Simulation summary

Formula, Symmetry, Case, Theory, Remark, Result
Li2Sn5, P4/mbm, "substitutional Au on the Li site (AuLi), 1 in 8", PET-MAD-S 1.6 (machine-learned potential), -, substitutional energy 1.2 eV
LiPd4AgAl2, R-3m, -, PBEsol, doubtful, "near-Fermi-level density of states (DOS, window half-width ≈ 0.4 eV) 0.373 states/eV per atom"
Mg6AsP2Br3, R32, -, PBEsol, -, calculated electronic band gap 0.7 eV
ordered Hf0.5Ti0.5Se2, P-3m1, "neutral interstitial H atom (H_i), 24-atom cell", LDA, doubtful, "near-Fermi-level density of states (DOS, window half-width ≈ 0.4 eV) 0.289 states/eV per atom"